PBE gives ordered Sn0.5Si0.375Ge0.125O2 in Imm2, no. 44 a CBM effective mass of 0.24 mₑ.